Calculations on rearranged clean β-Si3N4(0001) + 9.3 H(ads) per nm² (1.50 nm² cell) with rev-vdW-DF2//r2SCAN+rVV10 (remark: a rebuilt layer, which a real surface needn't reach) yield a shift of the vacuum level from the unmodified surface, relative to the potential deep in the slab of -1.15 eV.